When Hf6ZrTi2(10-10) in P6/mmm, #191 (12.6 Å slab) is calculated with r²SCAN, the density of states within about 0.2 eV of the Fermi level is 1.112 states/eV per atom.